1. amorphous SiO<sub>2</sub> surface bearing 4.1 OH groups per nm², reaction O-H* + Mo(PhEt)2 → O-Mo(PhEt)(PhEt·H)* (Mo(PhEt)2 = bis(ethylbenzene)molybdenum) at a full inhibitor layer of trimethoxy(propyl)silane (bound by Si(nPr)(OMe)3 + H* → SiC5H13O2* + CH4O; 2.8 per nm²), surface cell area 1.45 nm², p = 10 Pa: transition-state theory on rev-vdW-DF2//r2SCAN+rVV10 (remark: not checked against measurements; an unconfirmed saddle; one patch of a glass that a learned potential made; the product can fall back, so it assumes a further step that takes 1 s; the slab has a lower form; with estimated vibrations) log10 of the net rate per site in s⁻¹ at 150 °C, ignoring competing reactions -48.2, log10 of the net rate per site in s⁻¹ at 250 °C, ignoring competing reactions -42.0, log10 of the net rate per site in s⁻¹ at 350 °C, ignoring competing reactions -37.7
2. β-phase Si<sub>3</sub>N<sub>4</sub>(0001) covered by 6.0 OH and 6.0 NH per nm², reaction Ru(tmm)(CO)3 → Ru(tmm)(CO)2* + CO (Ru(tmm)(CO)3 = tricarbonyl(trimethylenemethane)ruthenium) at a full inhibitor layer of bis(dimethylamino)dimethylsilane (bound by SiMe2(NMe2)2 + H* → SiC4H12N* + C2H7N; 2.0 per nm²), surface cell area 1.50 nm², p = 10 Pa: transition-state theory on r2SCAN+rVV10 (remark: not checked against measurements; from a constrained structure, not a true saddle; the final products' energy is unknown; the slab has a lower form; with estimated vibrations) log10 of the net rate per site in s⁻¹ at 150 °C, ignoring competing reactions -38.8, log10 of the net rate per site in s⁻¹ at 250 °C, ignoring competing reactions -31.4, log10 of the net rate per site in s⁻¹ at 350 °C, ignoring competing reactions -26.4